DFT results

crystal	space group	theory	remark	calculated direct band gap [eV]
HfZrI4Cl2	C2	HSE06+D3(BJ)	doubtful	0.730